First-principles data

## bare Mo(110), surface Mo atom (bonded to 10 Mo, and to 2 C and O of the adsorbate; 0.1 Å above the adsorbate-free surface's top heavy atom) beside intact adsorbed 2,2,6,6-tetramethyl-3,5-heptanedione (enol), coverage 0.65 per nm²
RPBE ΔSCF on r2SCAN+rVV10 geometries results
remark: its lab check passed, but had no case like this
E<sub>B</sub>(Mo 3d5/2) (E<sub>F</sub> = 0, calibrated to one experimental line): 227.75 eV
Mo 3d5/2 core-level shift with respect to the substrate line: -0.15 eV